Computed values

## A15 Mo3Si (Pm-3n), -1.5% biaxial strain in the (001) plane
rMS-RPBEl results
computed band gap: 0.00 eV
measured: unstrained Mo3Si (Pm-3n): band gap 0 eV (a metal, no gap)

## ScTa2Ga4 (I4/mmm)
AM05 results
computed band gap: 0.00 eV